First-principles data

compound  functional  remark  result
a single Ti adatom at a close-packed step of Nb(110)  transition-state theory on RPBE with PBEsol's prefactor  the same calculation in r2SCAN+rVV10 missed its lab check on barriers; functionals disagree on its spin; the slab's magnetism may be an artefact; the prefactor is assumed, and may be tenfold off  interlayer mass-transport rate per path, exchange mechanism, downward, at 25 °C 1400 s⁻¹; interlayer mass-transport rate per path, exchange mechanism, downward, at 100 °C 94000 s⁻¹; interlayer mass-transport rate per path, exchange mechanism, downward, at 250 °C 1.1e+07 s⁻¹; interlayer mass-transport rate per path, exchange mechanism, downward, at 400 °C 1.6e+08 s⁻¹
a single Nb adatom at a B step (with a triangular microfacet) of Ti(0001)  transition-state theory on PBEsol  the same calculation in r2SCAN+rVV10 missed its lab check on barriers; the adatom is metastable, as it's lower once it enters or rearranges the surface; the prefactor is assumed, and may be tenfold off  interlayer mass-transport rate per path, exchange mechanism, downward, at 25 °C 1.3e+10 s⁻¹; interlayer mass-transport rate per path, exchange mechanism, downward, at 100 °C 3.7e+10 s⁻¹; interlayer mass-transport rate per path, exchange mechanism, downward, at 250 °C 1.2e+11 s⁻¹
a single Pt adatom at a B step (with a triangular microfacet) of Ag(111)  transition-state theory on PBEsol with r²SCAN+rVV10's prefactor  the same calculation in r2SCAN+rVV10 missed its lab check on barriers; the adatom is metastable, as it's lower once it enters or rearranges the surface; the prefactor is assumed, and may be tenfold off; only a scale, as the barrier is under 3 kT  interlayer mass-transport rate per path, exchange mechanism, downward, at 25 °C 1e+12 s⁻¹; interlayer mass-transport rate per path, exchange mechanism, downward, at 100 °C 1.1e+12 s⁻¹; interlayer mass-transport rate per path, exchange mechanism, downward, at 250 °C 1.1e+12 s⁻¹; interlayer mass-transport rate per path, exchange mechanism, downward, at 400 °C 1.1e+12 s⁻¹
single Co atom adsorbed at an A-type, square-microfaceted step of Pt(111)  transition-state theory on RPBE with PBEsol's prefactor  the same calculation in r2SCAN+rVV10 missed its lab check on barriers; the prefactor is assumed, and may be tenfold off  interlayer mass-transport rate per path, exchange mechanism, downward, at 25 °C 2.8e+07 s⁻¹; interlayer mass-transport rate per path, exchange mechanism, downward, at 100 °C 2.9e+08 s⁻¹; interlayer mass-transport rate per path, exchange mechanism, downward, at 250 °C 4.2e+09 s⁻¹; interlayer mass-transport rate per path, exchange mechanism, downward, at 400 °C 1.8e+10 s⁻¹
isolated Mn adatom at the B-type step (triangular microfacet) on Au(111)  transition-state theory on r²SCAN+rVV10  this method missed its lab check on barriers; the adatom is metastable, as it's lower once it enters or rearranges the surface; the prefactor is assumed, and may be tenfold off; only a scale, as the barrier is under 3 kT  interlayer mass-transport rate per path, exchange mechanism, downward, at 25 °C 8e+11 s⁻¹; interlayer mass-transport rate per path, exchange mechanism, downward, at 100 °C 9.9e+11 s⁻¹; interlayer mass-transport rate per path, exchange mechanism, downward, at 250 °C 1.3e+12 s⁻¹; interlayer mass-transport rate per path, exchange mechanism, downward, at 400 °C 1.4e+12 s⁻¹
isolated Pt adatom at the B-type step (triangular microfacet) on Ir(111)  transition-state theory on PBEsol with r²SCAN+rVV10's prefactor  the same calculation in r2SCAN+rVV10 missed its lab check on barriers; the prefactor is assumed, and may be tenfold off  interlayer mass-transport rate per path, exchange mechanism, downward, at 25 °C 9.5e-06 s⁻¹; interlayer mass-transport rate per path, exchange mechanism, downward, at 100 °C 0.028 s⁻¹; interlayer mass-transport rate per path, exchange mechanism, downward, at 250 °C 250 s⁻¹; interlayer mass-transport rate per path, exchange mechanism, downward, at 400 °C 38000 s⁻¹
isolated Zr adatom at the B-type step (triangular microfacet) on Cu(111)  transition-state theory on r²SCAN+rVV10  this method missed its lab check on barriers; the adatom is metastable, as it's lower once it enters or rearranges the surface; the prefactor is assumed, and may be tenfold off; only a scale, as the barrier is under 3 kT  interlayer mass-transport rate per path, exchange mechanism, downward, at 100 °C 1.5e+11 s⁻¹; interlayer mass-transport rate per path, exchange mechanism, downward, at 250 °C 3.1e+11 s⁻¹; interlayer mass-transport rate per path, exchange mechanism, downward, at 400 °C 4.7e+11 s⁻¹
single Bi adatom at a close-packed step on vicinal Ta(110)  transition-state theory on PBEsol  the same calculation in r2SCAN+rVV10 missed its lab check on barriers; the prefactor is assumed, and may be tenfold off  interlayer mass-transport rate per path, exchange mechanism, downward, at 25 °C 4.1e-05 s⁻¹; interlayer mass-transport rate per path, exchange mechanism, downward, at 100 °C 0.084 s⁻¹; interlayer mass-transport rate per path, exchange mechanism, downward, at 250 °C 490 s⁻¹; interlayer mass-transport rate per path, exchange mechanism, downward, at 400 °C 60000 s⁻¹